Computed values

r2SCAN meta-GGA gives EuC2O2N2 in R3c an elastic constant (C11) of 136 GPa, an elastic constant (C12) of 87.8 GPa, an elastic constant (C13) of 26.5 GPa, an elastic constant (C33) of 67.5 GPa, an elastic constant (C44) of 5.1 GPa and an elastic constant (C14) of -7.6 GPa.

r2SCAN meta-GGA gives ScAg4In in F-43m an elastic constant (C11) of 138 GPa, an elastic constant (C12) of 74.9 GPa and an elastic constant (C44) of 47.8 GPa.

r2SCAN meta-GGA gives Sc6SiP2Te3 in C2/m a shear modulus of 53.6 GPa, a Young's modulus of 131 GPa, a Poisson ratio of 0.23, a density of 4.61 g/cm³, a hydrostatic bulk modulus of 80.0 GPa and a universal anisotropy index of 0.37.

r2SCAN meta-GGA gives Y12Co6Ga in Im-3 a site moments (Y) of -0.13 μB and a site moments (Co) of 1.02 μB.

r2SCAN meta-GGA predicts that Cu5Si in Cm has an absorption of a small sphere in water (400 to 700 nm) of 18 μm²/μm³ and an absorption of a small sphere in water (700 to 1350 nm) of 3.4 μm²/μm³.

r²SCAN+rVV10 predicts that C6H8AuN3 in C2/m has a mean Bader basin volume (Au) of 26.1 Å³, a mean Bader basin volume (C) of 9.7 Å³, a mean Bader basin volume (N) of 15.2 Å³ and a mean Bader basin volume (H) of 6.3 Å³.

r2SCAN meta-GGA predicts that CaAu2In5 in Immm has a unscreened plasma energy of free electrons of 5.00 eV, a least unscreened plasma energy over polarisations of 4.41 eV, a lowest plasmon of 10.90 eV, a plasmonic quality −ε1/ε2 at 633 nm of 0.65, a sunlight absorbed by an opaque piece of 29 % and a daylight through a 10 nm film of 15 %.

r²SCAN+rVV10 predicts that Fr2PaI6 in Fm-3m has a nearest neighbours (Pa–I) of 3.02 Å and a nearest neighbours (Fr–I) of 4.22 Å.

r²SCAN+rVV10 gives Cs3KSb2O5 in Cm a distance to the next valence band of 0.55 eV.

r2SCAN meta-GGA gives Ba3Mg7Zn4 in C2/m a reflectance (450 nm) of 61 %, a reflectance (550 nm) of 65 %, a reflectance (633 nm) of 69 % and a reflectance (650 nm) of 69 %.

r2SCAN meta-GGA predicts that HfCu2Zn in P63/mmc has a mean Bader basin volume (Hf) of 14.3 Å³, a mean Bader basin volume (Cu) of 15.1 Å³ and a mean Bader basin volume (Zn) of 14.6 Å³.

r2SCAN meta-GGA gives LaMg2CrN4 in Pmn21 a formation energy of -1.0 eV per atom.